Formula & Space group & Case & Method & Remark & Result \\
\hline
Mg2AgAlTe4 & I-42m, tetragonal & - & PBEsol & - & calculated bandgap energy 1.67 eV \\
Hf2SnS4Se2 & P3m1, trigonal & under 0.5 GPa & HSE06+D3 & - & relative volume variation -2.306 % \\
Co3Ni & R-3m & - & OFR2 & - & calculated bandgap energy 0.00 eV \\
PbSnZnSe3 & I4mm & at 1 GPa & PET-MAD-S 1.6 (machine-learned potential) & - & V/N 25.6 Å³ per atom \\
Y2ScGaN4 & Cmmm, orthorhombic & - & PET-OMAD-S (machine-learned potential) & without LO-TO splitting & top zone-centre optical mode 646 1/cm \\
Cr4ZrSe8 & P-3m1, trigonal & AFM stacking of FM (10-10) layers & r2SCAN & doubtful: it includes the strain energy of another functional's geometry & total energy with respect to the ferromagnetically initialized calculation 31.60 meV per Cr atom \\
In5AlP2As4 & P4mm, tetragonal & under uniaxial strain of +2% in the [110] direction & MS-B86bl & - & D(E) averaged from about 0.4 eV below to about 0.4 eV above EF 0.435 states/eV per atom \\
SnSe2 & R-3m & on the lattice of ZrSe2 & rev-vdW-DF2 & - & G_Hill 16.02 GPa; aggregate Young's modulus Y (VRH) 41.35 GPa; elastic stiffness c11 107.6 GPa; elastic stiffness c12 33.42 GPa; elastic stiffness c13 13.70 GPa; elastic stiffness c33 28.14 GPa \\
BiSF & P63mc, hexagonal & at the lattice parameters of BiSeF & HSE06+D3(BJ) & - & calculated Eg^dir 2.685 eV; hole effective mass (harmonic mean over directions) 0.744 m_0 \\
Pd2PtAl2 & C2, monoclinic & - & r2SCAN & - & formation energy from the elements -0.73 eV atom⁻¹ \\
NaLiTa2S4 & P-3m1 & - & rVV10 & - & bulk modulus K 84 GPa \\
Ca4Zn2N2BiSb & P4/mmm, tetragonal & ordered P4/mmm structure with 0% unlike-atom pairs & HSE06 & - & D(E) averaged from about 0.4 eV below to about 0.4 eV above EF 0.076 states/eV per atom \\
Ga5AlP5As & P3m1, trigonal & - & mTASK & - & hole effective mass (harmonic mean over directions) 0.295 m_0 \\
Zr2Ti2CN3 & R3m, rhombohedral & - & LDA & - & D(E) averaged from about 0.2 eV below to about 0.2 eV above EF 0.352 states/eV per atom \\
Ag4Sn & C2/m, monoclinic & - & MS-PBEl & doubtful & D(E) averaged from about 0.2 eV below to about 0.2 eV above EF 0.249 states/eV per atom \\
Si5GeC4 & Imm2, orthorhombic & under uniaxial strain of -1% in the [100] direction & PBEsol & - & D(E) averaged from about 0.2 eV below to about 0.2 eV above EF 0.096 states/eV per atom; strain energy per atom 0.967 meV atom⁻¹; uniaxial tensile stress (negative in compression) -2.943 GPa \\